penroseite (nickel diselenide) / DFT-r2SCAN / μ_0M 0.00 T / energy of the lowest non-ferromagnetic order relative to the ferromagnetic state -122 meV per magnetic atom
Cs3VSe4 in Pnma, #62 / DFT-HSE06 / calculated minimum direct band gap 2.40 eV / calculated SOC-corrected band gap 2.36 eV
V3MoC4 in P63/mmc / DFT-r2SCAN / calculated energy gap 0.00 eV
Ge3Te2Se in P3m1, #156, temperature: 900, bands: hse06, carriers: electrons, doping: 19 / phonons at Γ and the response to a field (r²SCAN+rVV10) / ε_s (AMSET input) 83.4 / effective polar-optical-phonon (POP) energy 20 meV